uncoated beta-Ga2O3(010), ordered monolayer of C6H6O (R-OH → RO* + H*, R = phenyl, H* on a surface anion), Γ = 1.46 molecules nm⁻², 1/cell by optB88-vdW on rev-vdW-DF2 geometries (remark: not checked against measurements; the uncoated surface has a lower, rebuilt form; includes a rearrangement of the surface) → monolayer formation energy per molecule from the uncoated substrate and the vapor (negative values favorable) -2.78 eV
Ge replacing a dangling-bond Al atom whose three back-bonds go to N, near the Si3N4/Al0.25Ga0.75N interface on the polar faces of Al0.25Ga0.75N, in Al0.25Ga0.75N, 0.7 Å from the metal-polar Al0.25Ga0.75N(0001)/Si3N4 interface (no. 1) by r2SCAN meta-GGA (remark: one site in one model; not checked against measurements) → passivation reaction energy (negative if exothermic) exchanging atoms with Ge and fcc Al (Fermi level at mid-gap of Al0.25Ga0.75N) 2.33 eV